DFT results

Compound & Space group & System & Functional & Remark & Shortest distance from Sc to the nearest Sc [Å] & Shortest distance from Sc to the nearest Si [Å] & Shortest distance from Si to the nearest Si [Å] \\
\hline
scandium monosilicide & Cmcm, orthorhombic & atomic site-swapping disorder, long-range order parameter S = 0.75, with 1 fully ordered and 0 fully disordered & GGA-PBEsol & the lattice partly rebuilt itself on relaxing; a cell changed shape, which a film might not allow; not fully relaxed & 2.76 & 2.46 & 2.26 \\